Crystal; Space group; Case; Theory; Remark; Result
trigonal Sn₂NiF₆ (tin nickel fluoride); #147; ultrathin sheet, 1 layer; r²SCAN+rVV10; -; electron affinity 3.98 eV
monoclinic ordered W₅Ge₀.₅Si₂.₅; #5; Ga on the Si site (next to 2 Ge and 8 W), 1 in 10; PET-OMAD-S (machine-learned potential); -; substitutional energy 0.72 eV
rhombohedral IrO₃ (iridium oxide); #167; (112̄0) face, 9.6 Å film; r²SCAN+D3(BJ)-ATM; -; electronic density of states near the Fermi level (within about 0.2 eV) 0.512 states/eV per atom
In4Al2PAs5; P3m1; neutral Al-on-As antisite (site 5 of 5), 36-atom cell, from the pure elements; mBEEF; doubtful: it includes the strain energy of another functional's geometry; formation enthalpy 2.82 eV